DFT (LDA) predicts that the (010) orthorhombic ordered NbAs$_{0.5}$P$_{0.5}$ surface (space group Imm2) (6.9 Å film) (remark: doubtful: it includes the strain energy of another functional's geometry) has a surface energy per unit area of 2.86 J m-2.

DFT-PBEsol gives the (0001) surface of hcp Cu (space group P63/mmc) (10.3 Å film) a surface energy per unit area of 1.63 J m-2. In the lab, Cu (Fm-3m) shows a mean surface energy of 1.67 J/m² (near melting point).

AM05 gives the (10-10) surface of Ba3NBi (space group P63/mmc) (13.5 Å film) (remark: doubtful: it includes the strain energy of another functional's geometry) a surface energy per unit area of 0.46 J m-2.

PET-OMat-S (machine-learned potential) predicts that the (11$\bar{2}$0) rhombohedral ordered Ga$_{0.6}$Al$_{0.4}$Sb surface (space group R3m) (6.6 Å film) has a surface energy per unit area of 0.50 J m-2.